clean Rh(111), surface Rh atom (bonded to 9 Rh, and to O of the adsorbate; 0.1 Å above the adsorbate-free surface's top heavy atom) beside the adsorbed product of the step MoO2Cl* → MoO2* + Cl* (earlier: MoO2Cl2 dissociates at its bond to Cl), surface coverage 1.01 nm⁻² | PBEsol ΔSCF on r²SCAN+rVV10 geometries (remark: its lab check passed, but had no case like this; the product may have lower forms) | Fermi-referenced Rh 3d5/2 XPS binding energy calibrated to a single measured peak 307.13 eV | ΔBE(Rh 3d5/2) vs. the substrate peak -0.09 eV